First-principles data

compound & symmetry & case & theory & remark & result \\
\hline
Cu$_2$Al & - & slab model of the (001) surface, approximately 8 Å in thickness, {0001}-oriented with respect to the parent hexagonal axes & r2SCAN meta-GGA & - & work function 4.8 eV \\
Cd$_5$ZnS$_3$Se$_3$ & #8 & neutral vacant Cd site (site 2 of 5), 24-atom supercell & DFT-LDA & doubtful & net spin moment of the cell 0.396 μB; largest spin moment on one atom 0.137 μB \\
(110)-oriented Y$_4$AgZn surface & #123 & 7.5 Å thick & DFT (PBEsol) & - & work function 3.1 eV \\
BaZnSe$_2$ & #62 & - & DFT (PBEsol) & - & bulk modulus 40 GPa \\
Ruddlesden–Popper Sr$_3$V$_2$O$_7$ & - & Sc-for-Sr substitution (9-fold site), substituted fraction x = 1/12 & DFT (PBEsol) & doubtful & substitution energy 0.1 eV \\
Zr$_6$MnIn$_2$ & #189 & - & WC & - & density of states within about 0.4 eV of the Fermi level 1.068 states/eV per atom \\
(100)-oriented FrLiZnPo$_2$ surface & #119 & 4.6 Å thick & SG4 & - & ionization energy 4.4 eV \\
(010)-oriented Mg$_8$Ag$_2$In surface & #44 & 21.3 Å thick & r2SCAN+D3(BJ) & - & surface energy 1.0 J/m2 \\
Cd$_2$Zn$_3$S$_3$Se$_2$ & #160 & Al-for-Cd substitution (next to 4 S), 25% Al-doped & HSE06 hybrid DFT & doubtful: the run may have ended in a false, metastable or unconverged electronic or spin state & computed widest gap near the Fermi level 0.487 eV \\
(11$\bar{2}$0)-oriented TlCdAsBr$_6$ surface & #149 & 10.4 Å thick & HISS+SOC & doubtful: it includes the strain energy of another functional's geometry & surface energy 0.0 J/m2 \\
cubic Sr2TiAlO6 & Fm-3m & Ba_Sr, 1 in 8 & r2SCAN+SOC & doubtful: it includes the strain energy of another functional's geometry & substitution energy 0.6 eV \\
(11$\bar{2}$0)-oriented BaGa surface & #194 & 16.8 Å thick & PET-MAD-S 1.6 (machine-learned potential) & - & surface energy 0.6 J/m2 \\